First-principles data

Calculations on F$_{\mathrm{N}}$ in GaN (charge +1, spin 1/2, about Cs symmetry, nucleus: Ga with 4 N at 1.94 to 1.95 Å, 3.13 Å from the atom with the most spin, mean of 2 alike) with DD-PBE0 on HSE06 geometries (remark: this charge is never the stable one; the isotropic part lacks core polarization) yield an isotropic ⁶⁹Ga hyperfine coupling a of 68.6 MHz and an axial ⁶⁹Ga hyperfine coupling b (A∥ = a + 2b) of 2.98 MHz.